First-principles data

formula	space group	functional	remark	result
Ca₅Sb₂Te₂	Cmce	r2SCAN+rVV10 shifted to the HSE06 gap	-	calculated onset above band gap 0.47 eV; onset of direct absorption at 10 per μm 1.93 eV; direct absorption at 589 nm 17 per μm; efficiency of an ideal solar cell 0.5 μm thick by direct absorption 22.4 %
Li₂LaBiSe₄	P2/m	r2SCAN+rVV10 shifted to the HSE06 gap	-	calculated onset above band gap 0.66 eV; onset of direct absorption at 10 per μm 3.04 eV; direct absorption at 589 nm 0.00 per μm; efficiency of an ideal solar cell 0.5 μm thick by direct absorption 7.4 %
BaLa₂H₈	Immm	r2SCAN shifted to the HSE06 gap	-	calculated onset above band gap 0.60 eV; onset of direct absorption at 10 per μm 3.13 eV; direct absorption at 589 nm 0.00 per μm; efficiency of an ideal solar cell 0.5 μm thick by direct absorption 4.1 %
La₂GeI₂	R3̄m	r2SCAN+rVV10 shifted to the HSE06 gap	-	calculated onset above band gap 0.06 eV; onset of direct absorption at 10 per μm 0.80 eV; direct absorption at 589 nm 20 per μm; efficiency of an ideal solar cell 0.5 μm thick by direct absorption 22.1 %
Ba₄Bi₂O	I4/mmm	r2SCAN shifted to the HSE06 gap + SOC	-	calculated onset above band gap 0.09 eV; onset of direct absorption at 10 per μm 1.67 eV; direct absorption at 589 nm 26 per μm; efficiency of an ideal solar cell 0.5 μm thick by direct absorption 15.3 %
C₁₅H₁₀BF₂N₃O₂	P1̄	r2SCAN+rVV10 shifted to the HSE06 gap	-	calculated onset above band gap 0.00 eV; onset of direct absorption at 10 per μm 2.24 eV; direct absorption at 589 nm 0.00 per μm; efficiency of an ideal solar cell 0.5 μm thick by direct absorption 17.6 %
TlUWO6	Imma	r2SCAN+U shifted to the HSE06 gap	-	calculated onset above band gap 1.42 eV; onset of direct absorption at 10 per μm 4.24 eV; direct absorption at 589 nm 0.00 per μm; efficiency of an ideal solar cell 0.5 μm thick by direct absorption 0.8 %
CsEr₆CI₁₂	R3̄	r2SCAN+rVV10 shifted to the HSE06 gap	4f levels left out	calculated onset above band gap 0.05 eV; onset of direct absorption at 10 per μm 1.01 eV; direct absorption at 589 nm 0.00 per μm; efficiency of an ideal solar cell 0.5 μm thick by direct absorption 19.0 %
Sr₁₁(CN₂)₂N₆	P4₂/mnm	r2SCAN shifted to the HSE06 gap	-	calculated onset above band gap 0.48 eV; onset of direct absorption at 10 per μm 2.81 eV; direct absorption at 589 nm 6.0 per μm; efficiency of an ideal solar cell 0.5 μm thick by direct absorption 19.2 %
NaBa₂CuO₄	P4/mmm	r2SCAN shifted to the HSE06 gap	-	calculated onset above band gap 0.60 eV; onset of direct absorption at 10 per μm 3.07 eV; direct absorption at 589 nm 0.00 per μm; efficiency of an ideal solar cell 0.5 μm thick by direct absorption 7.4 %
KAgHfSeS₂	P2₁/m	r2SCAN shifted to the HSE06 gap	-	calculated onset above band gap 1.05 eV; onset of direct absorption at 10 per μm 2.92 eV; direct absorption at 589 nm 0.66 per μm; efficiency of an ideal solar cell 0.5 μm thick by direct absorption 15.0 %
C₁₂H₁₄ClN₃	P1̄	r2SCAN+rVV10 shifted to the HSE06 gap	-	calculated onset above band gap 0.02 eV; onset of direct absorption at 10 per μm 2.53 eV; direct absorption at 589 nm 0.00 per μm; efficiency of an ideal solar cell 0.5 μm thick by direct absorption 12.6 %
Ba₄YCo₃O₁₂	Cm	r2SCAN+U shifted to the HSE06 gap	-	calculated onset above band gap 0.09 eV; onset of direct absorption at 10 per μm 2.33 eV; direct absorption at 589 nm 4.8 per μm; efficiency of an ideal solar cell 0.5 μm thick by direct absorption 26.4 %
CsRb₃Mg₂Pb₂	Pm	r2SCAN shifted to the HSE06 gap	-	calculated onset above band gap 0.52 eV; onset of direct absorption at 10 per μm 1.34 eV; direct absorption at 589 nm 71 per μm; efficiency of an ideal solar cell 0.5 μm thick by direct absorption 0.4 %
Ag₂MnGeS₄	Pna2₁	r2SCAN shifted to the HSE06 gap	-	calculated onset above band gap 0.13 eV; onset of direct absorption at 10 per μm 3.14 eV; direct absorption at 589 nm 0.00 per μm; efficiency of an ideal solar cell 0.5 μm thick by direct absorption 13.1 %
Hf₂Ni₂GaSb	I4̄2d	r2SCAN shifted to the HSE06 gap	-	calculated onset above band gap 0.38 eV; onset of direct absorption at 10 per μm 1.44 eV; direct absorption at 589 nm 45 per μm; efficiency of an ideal solar cell 0.5 μm thick by direct absorption 13.5 %
Cu4CdZnSn2S8	P-42m	r2SCAN shifted to the HSE06 gap	-	calculated onset above band gap 0.02 eV; onset of direct absorption at 10 per μm 2.13 eV; direct absorption at 589 nm 9.5 per μm; efficiency of an ideal solar cell 0.5 μm thick by direct absorption 32.5 %
C₃₂H₃₄B₂N₄O₄	P1̄	r2SCAN+rVV10 shifted to the HSE06 gap	-	calculated onset above band gap 0.38 eV; onset of direct absorption at 10 per μm 2.43 eV; direct absorption at 589 nm 1.4 per μm; efficiency of an ideal solar cell 0.5 μm thick by direct absorption 14.0 %
K₂AuH	Cmcm	r2SCAN+rVV10 shifted to the HSE06 gap	-	calculated onset above band gap 1.11 eV; onset of direct absorption at 10 per μm 1.84 eV; efficiency of an ideal solar cell 0.5 μm thick by direct absorption 7.9 %
RbNaPH	P3m1	r2SCAN+rVV10 shifted to the HSE06 gap	-	calculated onset above band gap 0.27 eV; onset of direct absorption at 10 per μm 3.03 eV; direct absorption at 589 nm 0.00 per μm; efficiency of an ideal solar cell 0.5 μm thick by direct absorption 16.1 %
Sr₇HfN₆	Pbcn	r2SCAN shifted to the HSE06 gap	-	calculated onset above band gap 0.37 eV; onset of direct absorption at 10 per μm 3.13 eV; direct absorption at 589 nm 0.22 per μm; efficiency of an ideal solar cell 0.5 μm thick by direct absorption 13.6 %
BPSe₄	P222	r2SCAN+rVV10 shifted to the HSE06 gap	-	calculated onset above band gap 0.31 eV; onset of direct absorption at 10 per μm 2.71 eV; direct absorption at 589 nm 0.00 per μm; efficiency of an ideal solar cell 0.5 μm thick by direct absorption 13.4 %
PmPuBr5	P21/m	r2SCAN+rVV10 shifted to the HSE06 gap	4f levels left out	calculated onset above band gap 0.03 eV; onset of direct absorption at 10 per μm 0.64 eV; direct absorption at 589 nm 4.8 per μm; efficiency of an ideal solar cell 0.5 μm thick by direct absorption 17.1 %
Ca₃BiTe	Cmce	r2SCAN shifted to the HSE06 gap + SOC	-	calculated onset above band gap 0.29 eV; onset of direct absorption at 10 per μm 1.22 eV; direct absorption at 589 nm 19 per μm; efficiency of an ideal solar cell 0.5 μm thick by direct absorption 14.7 %
Cs₂CoPd₂S₄	Fmmm	r2SCAN+rVV10 shifted to the HSE06 gap	-	calculated onset above band gap 0.25 eV; onset of direct absorption at 10 per μm 2.59 eV; direct absorption at 589 nm 0.00 per μm; efficiency of an ideal solar cell 0.5 μm thick by direct absorption 15.6 %
AgTeS2O8	C2/m	r2SCAN+rVV10 shifted to the HSE06 gap	-	calculated onset above band gap 0.22 eV; onset of direct absorption at 10 per μm 2.62 eV; direct absorption at 589 nm 0.00 per μm; efficiency of an ideal solar cell 0.5 μm thick by direct absorption 12.7 %
AgHgSI	P2₁2₁2₁	r2SCAN+rVV10 shifted to the HSE06 gap	-	calculated onset above band gap 0.14 eV; onset of direct absorption at 10 per μm 3.49 eV; direct absorption at 589 nm 0.00 per μm; efficiency of an ideal solar cell 0.5 μm thick by direct absorption 10.6 %
Y7CoI12	R-3	r2SCAN+rVV10 shifted to the HSE06 gap	-	calculated onset above band gap 0.08 eV; onset of direct absorption at 10 per μm 1.14 eV; direct absorption at 589 nm 7.2 per μm; efficiency of an ideal solar cell 0.5 μm thick by direct absorption 19.3 %
SiP₂Se₆	R3	r2SCAN+rVV10 shifted to the HSE06 gap	-	calculated onset above band gap 0.22 eV; onset of direct absorption at 10 per μm 2.36 eV; direct absorption at 589 nm 2.0 per μm; efficiency of an ideal solar cell 0.5 μm thick by direct absorption 20.7 %
Cs₂RbTaPo₄	I4̄2m	r2SCAN+rVV10 shifted to the HSE06 gap	-	calculated onset above band gap 0.03 eV; onset of direct absorption at 10 per μm 2.30 eV; direct absorption at 589 nm 6.5 per μm; efficiency of an ideal solar cell 0.5 μm thick by direct absorption 25.9 %
KPaSe₂S	P4/mmm	r2SCAN+rVV10 shifted to the HSE06 gap	-	calculated onset above band gap 0.06 eV; onset of direct absorption at 10 per μm 1.78 eV; direct absorption at 589 nm 30 per μm; efficiency of an ideal solar cell 0.5 μm thick by direct absorption 28.6 %
Cs₂TaAt₆	I4/mmm	r2SCAN+rVV10 shifted to the HSE06 gap	-	calculated onset above band gap 1.15 eV; onset of direct absorption at 10 per μm 2.36 eV; direct absorption at 589 nm 0.98 per μm; efficiency of an ideal solar cell 0.5 μm thick by direct absorption 9.6 %